Calculations on the (001) face of Mn1 S1 (space group Fm-3m) (14.9 Å film) with PBE (remark: not the ground state) yield a work function of 4.02 eV. Calculations on a slab cut parallel to the (001) plane of In (about 13 Å thick, with Pd for the outermost In) with PBE yield a work function of 4.15 eV.